Calculated properties

r2SCAN+rVV10 run on C16H19IO3S [P-1, triclinic] finished: energy of formation = -0.2 eV per atom
HSE06 run on NaY(SO4)2 [P21/m, monoclinic] finished: calculated least direct gap = 7.55 eV, calculated band gap with spin-orbit coupling = 7.40 eV
r2SCAN+rVV10 run on CsRaTaS4 [P21/m] finished: nearest neighbours (Ta–S) = 2.26 Å, nearest neighbours (Ra–S) = 3.25 Å, nearest neighbours (Cs–S) = 3.57 Å
r2SCAN run on MnFe2B4 [Immm, orthorhombic] finished: plasma frequency = 2.68 eV, rms Fermi velocity = 3.00 ×10⁵ m/s, resistivity times mean free path = 21.9 ×10⁻¹⁶ Ω m², lowest plasma frequency = 2.01 eV, highest plasma frequency = 3.26 eV, resistivity times mean free path along best axis = 15.7 ×10⁻¹⁶ Ω m²
r2SCAN+rVV10 run on C28H22N2Nd2O18 [P-1, triclinic] finished: electron density of states mass = 9.9 m_e, effective density of conduction states at 300 K = 7.8e+20 per cm³, distance to the next conduction band = 0.00 eV, hole mass = 6.8 m_e, hole density of states mass = 6.7 m_e, effective density of valence states at 300 K = 4.4e+20 per cm³
r2SCAN+U run on MnSn2TaO8 [Cmmm, orthorhombic] finished: calculated least direct gap slope with log volume = -3.71 eV, log moment slope with log volume = 0.22, hydrostatic bulk modulus = 216 GPa
r2SCAN+U+rVV10 run on RbCoFe2Br8 [P1, triclinic] finished: electrons per atom (filled shells, Rb 4p) = 6.0, band centre from the valence band top (filled shells, Rb 4p) = -9.98 eV, electrons per atom (filled shells, Co 3d) = 7.3, band centre from the valence band top (filled shells, Co 3d) = -4.03 eV, electrons per atom (filled shells, Fe 3d) = 6.1, band centre from the valence band top (filled shells, Fe 3d) = -4.96 eV
r2SCAN run on HfTiPd2 [P21/m, monoclinic] finished: nearest neighbours (Ti–Pd) = 2.74 Å, nearest neighbours (Hf–Pd) = 2.78 Å
r2SCAN+rVV10 run on PuIBrF [R3m, rhombohedral] finished: field gradient Vzz (I) = 6.90 ×10²¹ V/m², field gradient's asymmetry (I) = 0.78, quadrupole coupling size (I) = 115 MHz, highest NQR line (I) = 31.5 MHz, field gradient Vzz (Br) = 3.65 ×10²¹ V/m², field gradient's asymmetry (Br) = 0.08
r2SCAN run on Ca3Mg2Ga [Cmmm] finished: shear modulus = 17.8 GPa, Young's modulus = 44.7 GPa, Poisson ratio = 0.26, density = 2.32 g/cm³, hydrostatic bulk modulus = 30.5 GPa, universal anisotropy index = 2.6
r2SCAN run on HfPd2Cu [Pmmn, orthorhombic] finished: absorption of a small sphere in water (400 to 700 nm) = 13 μm²/μm³, absorption of a small sphere in water (700 to 1350 nm) = 7.2 μm²/μm³
r2SCAN run on SrLaPd2Ge4 [Amm2, orthorhombic] finished: elastic constant (C11) = 127 GPa, elastic constant (C12) = 52.6 GPa, elastic constant (C13) = 80.9 GPa, elastic constant (C22) = 116 GPa, elastic constant (C23) = 60.7 GPa, elastic constant (C33) = 136 GPa
r2SCAN run on HfTi5Fe6 [Cmmm, orthorhombic] finished: unscreened plasma energy of free electrons = 3.50 eV, least unscreened plasma energy over polarisations = 3.31 eV, lowest plasmon = 10.28 eV, sunlight absorbed by an opaque piece = 45 %, daylight through a 10 nm film = 11 %, width of hyperbolic range = 0.00 eV
r2SCAN+rVV10 run on C17H17BrO3 [P-1, triclinic] finished: mean Bader charge (C) = 0.17 e, mean Bader charge (H) = 0.04 e, mean Bader charge (O) = -1.21 e, mean Bader charge (Br) = -0.09 e
r2SCAN+rVV10 run on CdGa2Te2Se2 [C2, monoclinic] finished: volume = 29 Å³ per atom
r2SCAN run on Hg2P2O7·2H2O [P-1, triclinic] finished: elastic constant (C45) = 0.0 GPa, elastic constant (C46) = 0.0 GPa, elastic constant (C56) = 3.3 GPa